DFT results

## Ta3Mo3Al2C4 in No. 156, Nb_Mo (site 3 of 3), 11.1% Nb doping
GGA-PBEsol results
D(E) averaged from about 0.4 eV below to about 0.4 eV above EF: 0.423 states/eV per atom

## copper(II) bromide, V_Cu^{0} in a sheet, 36-atom simulation cell
r²SCAN results
remark: doubtful: the cells may be in different spin or electronic states, so their differences needn't come from the stated change
D(E) averaged from about 0.4 eV below to about 0.4 eV above EF: 0.713 states/eV per atom

## WVS2Se2 in P3m1, Bi substituting for W, 1 in 4
PBE+D3(BJ) results
D(E) averaged from about 0.4 eV below to about 0.4 eV above EF: 0.504 states/eV per atom
spin polarization near EF: -16.69 %
total magnetic moment per cell: 2.546 μ_B
maximum atom-resolved spin moment: 0.620 μ_B

## Si3C in No. 2, B_C, 1 of 8 replaced
r²SCAN results
D(E) averaged from about 0.4 eV below to about 0.4 eV above EF: 0.075 states/eV per atom

## Ti3PtSi4 in No. 6, Zr_Ti (site 3 of 3), 1 of 12 replaced
LDA results
D(E) averaged from about 0.4 eV below to about 0.4 eV above EF: 0.604 states/eV per atom

## cobalt aluminide in No. 194
GGA-PBEsol results
D(E) averaged from about 0.4 eV below to about 0.4 eV above EF: 0.882 states/eV per atom
spin polarization near EF: -25.36 %
maximum atom-resolved spin moment: 0.558 μ_B

## AgAl in No. 166, Ag_i^{0}, 32-atom simulation cell
GGA-PBE results
D(E) averaged from about 0.4 eV below to about 0.4 eV above EF: 0.318 states/eV per atom

## Pt2CoNiCu4Al8 in No. 42
GGA-PBE results
D(E) averaged from about 0.4 eV below to about 0.4 eV above EF: 0.305 states/eV per atom
formation energy referenced to the Pmm2 phases of PtNiCu2Al4 and PtCoCu2Al4: 0.650 meV atom⁻¹

## MgSe2 in No. 194
GGA-PBEsol results
D(E) averaged from about 0.4 eV below to about 0.4 eV above EF: 0.159 states/eV per atom

## AlB2-type titanium diboride in No. 191, V_Ti^{0}, 24-atom simulation cell
TPSS results
D(E) averaged from about 0.4 eV below to about 0.4 eV above EF: 0.196 states/eV per atom

## Pt3Pd2Ni3Si4 in No. 6, V_Pd^{0} (12-fold site), 24-atom simulation cell
r²SCAN results
D(E) averaged from about 0.4 eV below to about 0.4 eV above EF: 0.225 states/eV per atom

## HfSeTe, Sb_Se in a sheet, 14.3% Sb doping
GGA-PBEsol results
D(E) averaged from about 0.4 eV below to about 0.4 eV above EF: 0.214 states/eV per atom

## CuAu7 in No. 225, Pt_Cu, 1 of 4 replaced
r²SCAN results
D(E) averaged from about 0.4 eV below to about 0.4 eV above EF: 0.279 states/eV per atom

## LiPt3CdZn3 in No. 115
r2SCAN+SOC results
D(E) averaged from about 0.4 eV below to about 0.4 eV above EF: 0.316 states/eV per atom

## Co3Pt2Al in P2/m, Zn substituting for Pt (site 1 of 3), 25% Zn
GGA-PBE results
D(E) averaged from about 0.4 eV below to about 0.4 eV above EF: 1.140 states/eV per atom
spin polarization near EF: -64.89 %
total magnetic moment per cell: 9.121 μ_B
maximum atom-resolved spin moment: 1.497 μ_B

## V2TaMoSi4 in No. 25
r2SCAN+D3(BJ)-ATM results
D(E) averaged from about 0.4 eV below to about 0.4 eV above EF: 0.546 states/eV per atom

## AgScBr4 in No. 166, Br_i^{0}, 24-atom simulation cell
rVV10 results
D(E) averaged from about 0.4 eV below to about 0.4 eV above EF: 0.785 states/eV per atom

## RhPt2 in No. 164, Au_Rh, +1.5% (0001) biaxial strain ({111} of the parent cubic lattice), 1 out of 9 replaced
GGA-PBE results
remark: doubtful: the average over energy may be far from the value at the Fermi level itself, and can even change the other way
D(E) averaged from about 0.4 eV below to about 0.4 eV above EF: 1.660 states/eV per atom

## NbWS2Se2 in No. 187, P_S, 1 of 8 replaced
optB88-vdW results
D(E) averaged from about 0.4 eV below to about 0.4 eV above EF: 0.470 states/eV per atom

## InSbTe3 in No. 160, Br_Te (next to 3 Sb), 8.33% Br doping
PBE+D3(BJ) results
D(E) averaged from about 0.4 eV below to about 0.4 eV above EF: 0.285 states/eV per atom

## Hf6NbVN8 in P2/m
r²SCAN results
D(E) averaged from about 0.4 eV below to about 0.4 eV above EF: 0.299 states/eV per atom
spin polarization near EF: 2.05 %
maximum atom-resolved spin moment: 1.947 μ_B

## α-titanium trichloride, Co_Ti, 12.5% Co doping
rev-vdW-DF2 results
D(E) averaged from about 0.4 eV below to about 0.4 eV above EF: 0.642 states/eV per atom
spin polarization near EF: 47.93 %
total magnetic moment per cell: 6.999 μ_B
maximum atom-resolved spin moment: 2.053 μ_B

## PtCu3Sn4 in No. 10
GGA-PBE results
D(E) averaged from about 0.4 eV below to about 0.4 eV above EF: 0.368 states/eV per atom

## ordered Hf0.5Ti0.5H in No. 6
GGA-PBE results
D(E) averaged from about 0.4 eV below to about 0.4 eV above EF: 0.574 states/eV per atom

## SrPt2 in No. 227
rev-vdW-DF2 results
D(E) averaged from about 0.4 eV below to about 0.4 eV above EF: 0.580 states/eV per atom

## rock-salt AlAs in Fm-3m, neutral As vacancy, 54-atom cell
vdW-DF-cx results
remark: doubtful
D(E) averaged from about 0.4 eV below to about 0.4 eV above EF: 0.282 states/eV per atom

## Mn2FeSSe2 in No. 156
GGA-PBEsol results
D(E) averaged from about 0.4 eV below to about 0.4 eV above EF: 0.780 states/eV per atom
spin polarization near EF: -16.18 %
maximum atom-resolved spin moment: 3.819 μ_B

## WZrS4 in No. 187
PBE+D3(BJ) results
D(E) averaged from about 0.4 eV below to about 0.4 eV above EF: 0.186 states/eV per atom

## MgSc4CdAl2 in No. 166, Al_Cd^{0}, 32-atom simulation cell
LDA results
D(E) averaged from about 0.4 eV below to about 0.4 eV above EF: 0.669 states/eV per atom

## BaRh2AsP in No. 107, V_Ba^{0}, 25-atom simulation cell
GGA-PBEsol results
D(E) averaged from about 0.4 eV below to about 0.4 eV above EF: 0.529 states/eV per atom

## PtTe in No. 166, Sb_Te, 7.14% Sb doping
rev-vdW-DF2 results
D(E) averaged from about 0.4 eV below to about 0.4 eV above EF: 0.495 states/eV per atom

## Zr3WRu2Si3 in No. 38
GGA-PBE results
D(E) averaged from about 0.4 eV below to about 0.4 eV above EF: 0.389 states/eV per atom